Computed values

HSE06-D3(BJ)//r2SCAN+rVV10 run on a-Al2O3 slab with 7.2 surface OH per nm², reaction InMe3 → InMe2* + Me* (InMe3 = trimethylindium), 1.11 nm² supercell (remark: not checked against measurements; one patch of a glass that a learned potential made; the slab has a lower form) finished: ΔE, separated reactants → adsorbed products, annealed surface = -1.42 eV